DFT results

NbMn₂S₄ (space group C2/m), in the unit cell of Mn₂VS₄; PBEsol+DMFT; largest lasting moment of a d shell in the paramagnet: 2.164 μB; largest instantaneous moment of a d shell: 2.718 μB